{"formula": "HCOOH(ads) → HCO(ads) + OH(ads) on O-covered Ru(0001), initial O coverage 9.8 atoms nm⁻²", "case": "slab cell with a surface area of 1.02 nm²", "xc": "harmonic transition-state theory on optB88-vdW//rev-vdW-DF2", "remark": "the same calculation in rev-vdW-DF2 missed its lab check on clean surfaces' barriers; the barrier may be too high, as the path starts above the reactants' lowest state; the layer rearranges into a higher form than its reference, and a lower one may exist; any barrier to entering the layer is left out", "log10(s_r) at 300 °C, with s_r the reactive sticking coefficient without blocking by the layer": -4.0}
{"formula": "HCHO(ad) → CH2(ad) + O(ad) on EtCp/Rh(111) (EtCp precoverage 1.9 × 10¹⁴ cm⁻²)", "case": "slab cell with a surface area of 1.57 nm²", "xc": "harmonic transition-state theory on rev-vdW-DF2", "remark": "this method missed its lab check on clean surfaces' barriers; any barrier to entering the layer is left out", "log10(s_r) at 300 °C, with s_r the reactive sticking coefficient without blocking by the layer": -4.2}